DFT results

HSE06+D3 run on N4TiZn2Zr [No. 6] finished: calculated energy gap = 2.6 eV
B3LYP-D3(BJ) saddle energies with OrbMol vibrations in transition-state theory run on SiH2Cl2 reacting at 150°C finished: base-10 logarithm of the selectivity for oxide = -5.21
VASP (PBEsol) run on Si doped with 9×10¹⁴ cm⁻³ B under +0.6% strain (remark: the next with an even envelope) finished: energy splitting to the next level = 24.9 meV
r2SCAN+rVV10 run on ordered Rb0.25K0.75S [No. 5] finished: E_hull (compound itself excluded from the hull) = 24 meV per atom